Within PBEsol, Ag2Pt9Cr (P4/mmm, no. 123) (magnetic moments reversed on every other (100) plane) is found to have a density of 18.70 g/cm³ and a mean distance to the nearest neighbour of 2.731 Å.
CdNi5P (P4/mmm, no. 123) was studied in r2SCAN, where its density equals 8.568 g/cm³, its mean distance to the nearest neighbour equals 2.318 Å, its lattice constant a equals 3.633 Å, its lattice constant c equals 6.417 Å and its mean distance from the Cd site to its 12 nearest neighbours equals 2.626 Å.
Within rev-vdW-DF2, SbAs7O12 (P1) is found to have a density of 4.574 g/cm³, a mean distance to the nearest neighbour of 1.836 Å, a lattice constant a of 5.446 Å, a lattice constant b of 6.879 Å, a lattice constant c of 8.124 Å and a mean distance from the Sb site to its 3 nearest neighbours of 2.012 Å.
Zn2CuPdEu4 (P-6m2, no. 187) was studied in rVV10, where its density equals 6.580 g/cm³, its mean distance to the nearest neighbour equals 2.857 Å, its lattice constant a equals 4.409 Å, its lattice constant c equals 13.62 Å and its mean distance from the Eu site to its 6 nearest neighbours equals 3.169 Å.